Computed values

Formula	System	Theory	Remark	¹¹⁵In NQCC (C_Q) [MHz]
amorphous In-Zn mixed oxide with a molar In-to-Zn ratio of 5:1	In atom (bonded to 6 O at 2.13 to 2.41 Å), quenched, defect-free, sample ID 5	r2SCAN with semicore states	such values missed their lab check, which had only other elements; a learned potential made the glass	-185